Computed values

According to AM05, GeNiPd [P$\bar{6}$2m] has a cell volume per atom of 13.2 Å³/atom.
According to PBEsol, the V$_{Ta}^{0}$ defect in C$_2$TaZr [R$\bar{3}$m] (supercell of 28 atoms) has a mean radial displacement of the defect's first coordination shell (positive outward) of 0.104 Å and a largest displacement of a host atom of 0.112 Å.